trigonal GaGeO3 [P-31m, trigonal] was studied in PBEsol, with the gap widened to HSE06's, where its electronic permittivity with the gap widened to HSE06's equals 3.6 and its static permittivity with the gap widened to HSE06's equals 9.6. Within r²SCAN+rVV10 with independent particles and HSE06's gap, at 589 nm, B6As [R-3m] is found to have a birefringence at 589 nm, if that lies below the direct gap of 0.097 and a refractive index at 589 nm, if that lies below the direct gap of 2.78. tetragonal UCa3N4 [I4/mmm, tetragonal] was studied in r²SCAN with the gap of HSE06, with independent particles, where its film's extinction coefficient k at 532 nm equals 0.00 and its film's refractive index n at 532 nm equals 2.73. Within Boltzmann equation in r²SCAN+rVV10, orthorhombic Be2MgSe3 [Cmc21, orthorhombic] (temperature: 300) is found to have a mean lattice thermal conductivity at 300 K by the Boltzmann equation in r2SCAN of 19.54 W/(m K), a lattice thermal conductivity in its worst direction at 300 K by the Boltzmann equation in r2SCAN of 18.18 W/(m K), a ratio of the best direction's lattice thermal conductivity to the worst's at 300 K by the Boltzmann equation in r2SCAN of 1.12, a mean width of the phonons, as a share of their frequency, at 300 K by the Boltzmann equation in r2SCAN of 0.54 % and a share of the lattice thermal conductivity that is tunnelling between modes at 300 K by the Boltzmann equation in r2SCAN of 0.67 %. orthorhombic RhPrCa2 [Cmcm, orthorhombic] was studied in DFT-r2SCAN, where its shear modulus equals 17 GPa and its Young's modulus equals 43 GPa. Within r²SCAN+D4, orthorhombic SiSe [Pnma, orthorhombic] (remark: without LO-TO splitting) is found to have a highest zone-center phonon of 350 cm-1. CuAu-ordered Ga0.5Al0.5As (carriers: holes, per-atom: 0.1) was studied in DFT-r2SCAN, where its superconducting temperature with 0.1 holes per atom in r2SCAN equals 0.3 K, its superconducting temperature by anisotropic theory with 0.1 holes per atom in r2SCAN equals 0.3 K, its electron-phonon coupling λ with 0.1 holes per atom in r2SCAN equals 0.35 and its logarithmic mean energy of the phonons that couple with 0.1 holes per atom in r2SCAN equals 17.8 meV. orthorhombic Zn2BaSi2O7 [Cmcm, orthorhombic] was studied in DFT-r2SCAN, where its density equals 4.30 g/cm³, its energy above competing phases equals -3 meV/atom and its cohesive energy equals 5.51 eV/atom. The (111) surface of SnO2 [Fdd2] was studied in DFT-r2SCAN, where its surface energy equals 0.18 J/m2. Within r²SCAN+rVV10, the (20-21) surface of LiPF6·3H2O [P63mc] is found to have a surface energy of 0.26 J/m2. Within DFT-r2SCAN, B2 ZrRu [Pm-3m] is found to have a magnetic moment of 0.00 μB/atom. tetragonal NiCo4Mn2SiB2 [P4/mbm, tetragonal] was studied in DFT-PBEsol, where its phonon-limited resistivity at 300 K along the best direction equals 18.67 μΩ cm, its mean spin polarisation of a current that phonons alone scatter equals 70 %, its size of the mean spin polarisation of a current that phonons alone scatter equals 70 % and its largest spin polarisation along any direction of a current that phonons alone scatter equals 83 %. Cu5GeP [P4/mmm] was studied in DFT-r2SCAN, where its resistivity at 300 K of a square wire 8 nm wide in r2SCAN, with any correction for spin-orbit coupling equals 18.7 μΩ cm, its Drude lifetime of the electrons at 300 K in r2SCAN, with any correction for spin-orbit coupling equals 13.5 fs, its phonon-limited resistivity at 77 K by Ziman's formula in r2SCAN, with any correction for spin-orbit coupling equals 1.66 μΩ cm, its plasma energy in r2SCAN, with any correction for spin-orbit coupling equals 6.06 eV, its rise of the phonon-limited resistivity with temperature at 300 K in r2SCAN, with any correction for spin-orbit coupling equals 0.362 % per K and its ratio of the highest to the lowest resistivity by direction equals 1.24. wurtzite MgS was studied in DFT-r2SCAN, where its largest coupling of a longitudinal thickness vibration equals 6.9 %, its largest longitudinal piezoelectric strain coefficient equals 12.7 pC/N, its largest longitudinal piezoelectric stress coefficient equals 0.62 C/m², its largest transverse coefficient e31,f of a clamped film equals 0.56 C/m², its largest longitudinal piezoelectric voltage coefficient equals 180.2 mV m/N and its largest harvesting figure e31,f²/ε equals 5.0 GPa. AlTa2O6 [P42/mnm] was studied in DFT-r2SCAN (remark: without LO-TO splitting), where its highest zone-center phonon equals 835 cm-1. cubic ZrBa6S8 [Fm-3m, cubic] was studied in Boltzmann equation in r²SCAN, where its share of the lattice thermal conductivity that is tunnelling between modes in r2SCAN at 300 K equals 6.29 %, its ratio of the best direction's lattice thermal conductivity to the worst's at 300 K by the Boltzmann equation in r2SCAN equals 1.00, its lattice thermal conductivity in its worst direction at 300 K by the Boltzmann equation in r2SCAN equals 2.42 W/(m K), its mean width of the phonons, as a share of their frequency, in r2SCAN at 300 K equals 2.9 % and its mean lattice thermal conductivity at 300 K by the Boltzmann equation in r2SCAN equals 2.42 W/(m K). Within DFT-r2SCAN, tetragonal GaCu5P [P4/mmm, tetragonal] is found to have a magnetic moment of 0.00 μB/atom. Within DFT-r2SCAN, orthorhombic Cd2MgSe3 [Cmc21, orthorhombic] is found to have a shear modulus of 16 GPa and a Young's modulus of 42 GPa. Within Boltzmann equation in the hybrid HSE06, HgCd4S5 [R3m] is found to have a share of the lattice thermal conductivity that is tunnelling between modes at 300 K by the Boltzmann equation in HSE06 of 2.80 %, a ratio of the best direction's lattice thermal conductivity to the worst's at 300 K by the Boltzmann equation in HSE06 of 2.04, a lattice thermal conductivity in its worst direction at 300 K by the Boltzmann equation in HSE06 of 2.52 W/(m K), a mean width of the phonons, as a share of their frequency, in HSE06 at 300 K of 1.7 % and a mean lattice thermal conductivity at 300 K by the Boltzmann equation in HSE06 of 4.26 W/(m K). hexagonal FeMnAs [P-62m, hexagonal] was studied in DFT-r2SCAN, where its density equals 7.27 g/cm³, its energy above competing phases equals 89 meV/atom, its cohesive energy equals 3.79 eV/atom and its states at Fermi level equals 0.40 per eV per atom. Within PBEsol, with HSE06's band energies, SrHfN2 [P4/nmm] is found to have an acoustic phonons' share of the electrons' resistance, to the nearest 5% of 5 %, a momentum relaxation time of electrons of 15 fs, an electron mobility from full matrix elements, along the best axis of 120 cm²/(V s), a size of the Seebeck coefficient with 10¹⁸ electrons per cm³, by that model of 420 μV/K, an electrons' density-of-states mass on HSE06's bands of 0.98 mₑ and an electron mobility in the basal plane, where the crystal is tetragonal, trigonal or hexagonal of 120 cm²/(V s). monoclinic TaLi4O5 [C2/m, monoclinic] was studied in r²SCAN+rVV10, where its density equals 5.28 g/cm³, its energy above competing phases equals 91 meV/atom and its cohesive energy equals 5.33 eV/atom. Within DFT-r2SCAN, kappa-phase FeW4Zr9 is found to have a shear modulus of 42 GPa and a Young's modulus of 113 GPa. Within DFT-r2SCAN, monoclinic Al4Fe5Si [C2/m, monoclinic] is found to have a volume of 11.8 Å³/atom. Within DFT-r2SCAN, monoclinic Mg3SeS2 [C2/c, monoclinic] is found to have a formation energy of -1.60 eV/atom. Within DFT-r2SCAN, orthorhombic ZnHf4N2 [Cmcm, orthorhombic] is found to have a resistivity at 300 K of 27.2 μΩ cm. monoclinic RhMn4S8 [C2/m, monoclinic] was studied in Boltzmann equation in r²SCAN (remark: without scattering by electrons or spins), where its ratio of the best direction's lattice thermal conductivity to the worst's at 300 K by the Boltzmann equation in r2SCAN equals 1.56, its lattice thermal conductivity in its worst direction at 300 K by the Boltzmann equation in r2SCAN equals 4.23 W/(m K) and its mean lattice thermal conductivity in r2SCAN at 300 K equals 5.42 W/(m K). Dy3Al4 [P-4m2] was studied in DFT-r2SCAN, where its volume equals 24.0 Å³/atom. Within DFT-r2SCAN, trigonal BaSiTeO6 [P312, trigonal] is found to have an electronic permittivity by r2SCAN of 3.15. Ba2Pt3 [P-3m1] was studied in DFT-r2SCAN, where its magnetic moment equals 0.00 μB/atom. BaRhPb [C2/m] was studied in r²SCAN+rVV10, where its volume equals 28.4 Å³/atom. Within r²SCAN+rVV10, Ba3SbO [Pm-3m] is found to have a shear modulus of 26 GPa and a Young's modulus of 66 GPa.